DFT results

O5Rb3Re (P21/c) by r2SCAN meta-GGA => ρ 4.37 g/cm^3, formation energy with respect to competing phases 25 meV per atom, cohesive energy of the solid 4.61 eV/atom
Zr3BeB5 (R32) by r2SCAN meta-GGA => ρ 5.80 g/cm^3, formation energy with respect to competing phases 7 meV per atom, cohesive energy of the solid 6.69 eV/atom, D(E_F) 0.19 per eV per atom
Ba6Ga2Mg2O30OsSr4Ta2W3 (Immm) by r²SCAN+U => ρ 7.59 g/cm^3, formation energy with respect to competing phases 59 meV per atom
AlGe2Ir2 (P3m1) by r²SCAN+rVV10 => ρ 11.82 g/cm^3, formation energy with respect to competing phases 151 meV per atom, cohesive energy of the solid 5.83 eV/atom, D(E_F) 0.21 per eV per atom
InNb6S24Ta2 (C2/m) by vdW-DF-cx => ρ 5.00 g/cm^3, formation energy with respect to competing phases 78 meV per atom, D(E_F) 0.30 per eV per atom
O20Ta3V5 (P1) by r²SCAN+U => ρ 4.75 g/cm^3, formation energy with respect to competing phases 39 meV per atom
Pr4Sb8Sn3 (C2/m), no spin by r2SCAN meta-GGA => ρ 7.05 g/cm^3, D(E_F) 0.317 per eV per atom
Al4As4CdS (R3m) by r2SCAN meta-GGA => ρ 3.94 g/cm^3, formation energy with respect to competing phases -11 meV per atom, cohesive energy of the solid 3.66 eV/atom